{"formula": "monoclinic CuZr₄Si₄", "sg": "C2/m", "xc": "DFT (r2SCAN)", "σ_abs/V for a small spherical nanoparticle in water at λ = 400–700 nm [μm²/μm³]": 14, "σ_abs/V for a small spherical nanoparticle in water at λ = 700–1350 nm [μm²/μm³]": 4.7}
{"formula": "SrPd2P2", "sg": "P4/mmm", "xc": "DFT (r2SCAN)", "σ_abs/V for a small spherical nanoparticle in water at λ = 400–700 nm [μm²/μm³]": 24, "σ_abs/V for a small spherical nanoparticle in water at λ = 700–1350 nm [μm²/μm³]": 9.8}
{"formula": "monoclinic Al₂Zn₄Y₃", "sg": "C2/m", "xc": "DFT (r2SCAN)", "σ_abs/V for a small spherical nanoparticle in water at λ = 400–700 nm [μm²/μm³]": 22, "σ_abs/V for a small spherical nanoparticle in water at λ = 700–1350 nm [μm²/μm³]": 6.4}
{"formula": "Zr4NiGa3", "sg": "Pmm2", "xc": "DFT (r2SCAN)", "σ_abs/V for a small spherical nanoparticle in water at λ = 400–700 nm [μm²/μm³]": 18, "σ_abs/V for a small spherical nanoparticle in water at λ = 700–1350 nm [μm²/μm³]": 6.7}
{"formula": "monoclinic In₅Mg₆Sb", "sg": "P2/m", "xc": "DFT (r2SCAN)", "σ_abs/V for a small spherical nanoparticle in water at λ = 400–700 nm [μm²/μm³]": 7.7, "σ_abs/V for a small spherical nanoparticle in water at λ = 700–1350 nm [μm²/μm³]": 2.5}
{"formula": "tetragonal AuPd₉Sb₂", "sg": "P4/mmm", "xc": "DFT (r2SCAN)", "σ_abs/V for a small spherical nanoparticle in water at λ = 400–700 nm [μm²/μm³]": 14, "σ_abs/V for a small spherical nanoparticle in water at λ = 700–1350 nm [μm²/μm³]": 3.1}
{"formula": "orthorhombic CuScP₂", "sg": "Fmm2", "xc": "DFT (r2SCAN)", "σ_abs/V for a small spherical nanoparticle in water at λ = 400–700 nm [μm²/μm³]": 11, "σ_abs/V for a small spherical nanoparticle in water at λ = 700–1350 nm [μm²/μm³]": 4.2}
{"formula": "YSc3Pd2", "sg": "Pmc21", "xc": "DFT (r2SCAN)", "σ_abs/V for a small spherical nanoparticle in water at λ = 400–700 nm [μm²/μm³]": 21, "σ_abs/V for a small spherical nanoparticle in water at λ = 700–1350 nm [μm²/μm³]": 6.3}
{"formula": "tetragonal Y₄Se₇", "sg": "P4̄2m", "xc": "DFT (r2SCAN)", "σ_abs/V for a small spherical nanoparticle in water at λ = 400–700 nm [μm²/μm³]": 4.9, "σ_abs/V for a small spherical nanoparticle in water at λ = 700–1350 nm [μm²/μm³]": 20}
{"formula": "LaPdZnGe2", "sg": "I-4m2", "xc": "DFT (r2SCAN)", "σ_abs/V for a small spherical nanoparticle in water at λ = 400–700 nm [μm²/μm³]": 14, "σ_abs/V for a small spherical nanoparticle in water at λ = 700–1350 nm [μm²/μm³]": 5.7}
{"formula": "tetragonal InPd₆Pa", "sg": "P4/mmm", "xc": "DFT (r2SCAN)", "σ_abs/V for a small spherical nanoparticle in water at λ = 400–700 nm [μm²/μm³]": 10, "σ_abs/V for a small spherical nanoparticle in water at λ = 700–1350 nm [μm²/μm³]": 2.7}
{"formula": "tetragonal SnCuPd₆", "sg": "P4/mmm", "xc": "DFT (r2SCAN)", "σ_abs/V for a small spherical nanoparticle in water at λ = 400–700 nm [μm²/μm³]": 18, "σ_abs/V for a small spherical nanoparticle in water at λ = 700–1350 nm [μm²/μm³]": 5.0}
{"formula": "CaSc2Zr3N6", "sg": "C2/m", "xc": "DFT (r2SCAN)", "σ_abs/V for a small spherical nanoparticle in water at λ = 400–700 nm [μm²/μm³]": 8.5, "σ_abs/V for a small spherical nanoparticle in water at λ = 700–1350 nm [μm²/μm³]": 34}
{"formula": "LaPd2Ge3", "sg": "I4/mmm", "xc": "DFT (r2SCAN)", "σ_abs/V for a small spherical nanoparticle in water at λ = 400–700 nm [μm²/μm³]": 19, "σ_abs/V for a small spherical nanoparticle in water at λ = 700–1350 nm [μm²/μm³]": 6.0}
{"formula": "tetragonal Cu₂BaGe₂", "sg": "I4/mmm", "xc": "DFT (r2SCAN)", "σ_abs/V for a small spherical nanoparticle in water at λ = 400–700 nm [μm²/μm³]": 19, "σ_abs/V for a small spherical nanoparticle in water at λ = 700–1350 nm [μm²/μm³]": 10}
{"formula": "tetragonal IrBa₂SbN", "sg": "P4/mmm", "xc": "r²SCAN+rVV10", "σ_abs/V for a small spherical nanoparticle in water at λ = 400–700 nm [μm²/μm³]": 20, "σ_abs/V for a small spherical nanoparticle in water at λ = 700–1350 nm [μm²/μm³]": 4.8}
{"formula": "orthorhombic AlV", "sg": "Pmma", "xc": "DFT (r2SCAN)", "σ_abs/V for a small spherical nanoparticle in water at λ = 400–700 nm [μm²/μm³]": 13, "σ_abs/V for a small spherical nanoparticle in water at λ = 700–1350 nm [μm²/μm³]": 5.2}
{"formula": "V3Zn3N", "sg": "Fd-3m", "xc": "DFT (r2SCAN)", "σ_abs/V for a small spherical nanoparticle in water at λ = 400–700 nm [μm²/μm³]": 12, "σ_abs/V for a small spherical nanoparticle in water at λ = 700–1350 nm [μm²/μm³]": 4.8}
{"formula": "Y3Mg4Cu4", "sg": "Immm", "xc": "DFT (r2SCAN)", "σ_abs/V for a small spherical nanoparticle in water at λ = 400–700 nm [μm²/μm³]": 28, "σ_abs/V for a small spherical nanoparticle in water at λ = 700–1350 nm [μm²/μm³]": 4.8}
{"formula": "orthorhombic Mg₅SrSi₂", "sg": "Immm", "xc": "DFT (r2SCAN)", "σ_abs/V for a small spherical nanoparticle in water at λ = 400–700 nm [μm²/μm³]": 10, "σ_abs/V for a small spherical nanoparticle in water at λ = 700–1350 nm [μm²/μm³]": 4.1}
{"formula": "OsSi2", "sg": "C2/m", "xc": "DFT (r2SCAN)", "σ_abs/V for a small spherical nanoparticle in water at λ = 400–700 nm [μm²/μm³]": 2.4, "σ_abs/V for a small spherical nanoparticle in water at λ = 700–1350 nm [μm²/μm³]": 0.84}
{"formula": "Sc2B3C", "sg": "Pmm2", "xc": "DFT (r2SCAN)", "σ_abs/V for a small spherical nanoparticle in water at λ = 400–700 nm [μm²/μm³]": 14, "σ_abs/V for a small spherical nanoparticle in water at λ = 700–1350 nm [μm²/μm³]": 12}
{"formula": "YMgCuAu", "sg": "F-43m", "xc": "DFT (r2SCAN)", "σ_abs/V for a small spherical nanoparticle in water at λ = 400–700 nm [μm²/μm³]": 32, "σ_abs/V for a small spherical nanoparticle in water at λ = 700–1350 nm [μm²/μm³]": 3.7}
{"formula": "hexagonal Ni₁₉Lu₅B₆", "sg": "P6/mmm", "xc": "DFT (r2SCAN)", "σ_abs/V for a small spherical nanoparticle in water at λ = 400–700 nm [μm²/μm³]": 18, "σ_abs/V for a small spherical nanoparticle in water at λ = 700–1350 nm [μm²/μm³]": 4.4}
{"formula": "tetragonal In₆PdY", "sg": "P4/mmm", "xc": "DFT (r2SCAN)", "σ_abs/V for a small spherical nanoparticle in water at λ = 400–700 nm [μm²/μm³]": 10, "σ_abs/V for a small spherical nanoparticle in water at λ = 700–1350 nm [μm²/μm³]": 3.9}
{"formula": "trigonal Bi₂PtLi", "sg": "P3̄m1", "xc": "DFT (r2SCAN)", "σ_abs/V for a small spherical nanoparticle in water at λ = 400–700 nm [μm²/μm³]": 17, "σ_abs/V for a small spherical nanoparticle in water at λ = 700–1350 nm [μm²/μm³]": 4.1}
{"formula": "HoRhZn", "sg": "Pnma", "xc": "DFT (r2SCAN)", "σ_abs/V for a small spherical nanoparticle in water at λ = 400–700 nm [μm²/μm³]": 14, "σ_abs/V for a small spherical nanoparticle in water at λ = 700–1350 nm [μm²/μm³]": 5.2}
{"formula": "tetragonal Ga₃PdLa₂Ge₄", "sg": "P4̄m2", "xc": "DFT (r2SCAN)", "σ_abs/V for a small spherical nanoparticle in water at λ = 400–700 nm [μm²/μm³]": 13, "σ_abs/V for a small spherical nanoparticle in water at λ = 700–1350 nm [μm²/μm³]": 4.1}
{"formula": "orthorhombic Sn₇Cu₂Sr₃", "sg": "Cmmm", "xc": "DFT (r2SCAN)", "σ_abs/V for a small spherical nanoparticle in water at λ = 400–700 nm [μm²/μm³]": 18, "σ_abs/V for a small spherical nanoparticle in water at λ = 700–1350 nm [μm²/μm³]": 4.3}
{"formula": "orthorhombic IrRuFeNb", "sg": "Pmmm", "xc": "DFT (r2SCAN)", "σ_abs/V for a small spherical nanoparticle in water at λ = 400–700 nm [μm²/μm³]": 7.4, "σ_abs/V for a small spherical nanoparticle in water at λ = 700–1350 nm [μm²/μm³]": 3.8}
{"formula": "FeCoGa2", "sg": "P4/mmm", "xc": "DFT (r2SCAN)", "σ_abs/V for a small spherical nanoparticle in water at λ = 400–700 nm [μm²/μm³]": 13, "σ_abs/V for a small spherical nanoparticle in water at λ = 700–1350 nm [μm²/μm³]": 3.4}
{"formula": "monoclinic Cu₂Sr", "sg": "C2/m", "xc": "DFT (r2SCAN)", "σ_abs/V for a small spherical nanoparticle in water at λ = 400–700 nm [μm²/μm³]": 28, "σ_abs/V for a small spherical nanoparticle in water at λ = 700–1350 nm [μm²/μm³]": 5.3}